{"formula": "K4Nb8SiO18(PO4)4", "sg": "P-4m2", "case": "Ba on K's site, site 1a at 0 0 0, in the growth that favours it most", "xc": "r²SCAN with HSE06 band edges", "remark": "By its imaginary polar vibration the perfect crystal would distort at 0 K, and these numbers are for the undistorted form", "formation energy with Fermi level in mid gap [eV]": -1.07}
{"formula": "orthorhombic LaScO3", "sg": "Pnma", "case": "interstitial O, in the growth that favours it most", "xc": "r²SCAN with HSE06 band edges", "formation energy with Fermi level in mid gap [eV]": 1.41}
{"formula": "Sr4Cu2O7", "sg": "P21/c", "case": "Cu self-interstitial, in equilibrium with the competing phases the host would decompose into", "xc": "r²SCAN with HSE06 band edges", "remark": "further charges may be stable", "formation energy with Fermi level in mid gap [eV]": 2.03}
{"formula": "tetraindium triselenide (In4Se3)", "sg": "Pnnm", "case": "O-for-Se substitution, 4g (0.35, 0.1, 0), in the defect's most favourable growth limit", "xc": "r²SCAN+rVV10 with HSE06 band edges", "formation energy with Fermi level in mid gap [eV]": 0.89}
{"formula": "orthorhombic BiSbSe3", "case": "Se self-interstitial, growth conditions most conducive to defect formation", "xc": "r²SCAN+rVV10 with HSE06 band edges", "remark": "further charges may be stable", "formation energy with Fermi level in mid gap [eV]": 1.01}
{"formula": "beta-bismuth oxide", "case": "F-for-O substitution, 8e position (0.18, 0.21, 0.55), grown under conditions most conducive to this defect", "xc": "r²SCAN with HSE06 band edges", "formation energy with Fermi level in mid gap [eV]": -0.87}
{"formula": "lithium orthothioborate (Li3BS3)", "sg": "Pnma", "case": "Cr-for-Li substitution, position 8d, fractional coordinates 0.17, 0.51, 0.6, growth limit with the lowest E_form for this defect", "xc": "r²SCAN with HSE06 band edges", "remark": "further charges may be stable", "formation energy with Fermi level in mid gap [eV]": 2.10}
{"formula": "cation-ordered wurtzite Zn3WN4", "case": "O-for-N substitution, 2a position, fractional coordinates 0, 0.83, 0.15, equilibrated with the crystal's decomposition phases", "xc": "r²SCAN with HSE06 band edges", "formation energy with Fermi level in mid gap [eV]": 0.17}
{"formula": "akimotoite (magnesium metasilicate)", "sg": "R-3", "case": "O self-interstitial, growth conditions most conducive to defect formation", "xc": "r²SCAN with HSE06 band edges", "remark": "further charges may be stable", "formation energy with Fermi level in mid gap [eV]": 4.23}
{"formula": "Cd2ZnSe2S", "sg": "Cmc21", "case": "In-for-Cd substitution, growth conditions most conducive to defect formation", "xc": "r²SCAN+rVV10 with HSE06 band edges", "formation energy with Fermi level in mid gap [eV]": -0.25}
{"formula": "BaAgSF", "sg": "P4/nmm", "case": "La-for-Ba substitution, growth conditions most conducive to defect formation", "xc": "r²SCAN with HSE06 band edges", "remark": "further charges may be stable", "formation energy with Fermi level in mid gap [eV]": 0.38}
{"formula": "zinc-blende InP", "sg": "F-43m", "case": "Zr on In's site, in the growth that favours it most", "xc": "r²SCAN+rVV10 with HSE06 band edges", "remark": "further charges may be stable", "formation energy with Fermi level in mid gap [eV]": 1.77}